Simulation summary

- MgInCH in P4/mmm: DFT (PBEsol) elastic stiffness coefficient c33 218.2 GPa, elastic stiffness coefficient c44 42.98 GPa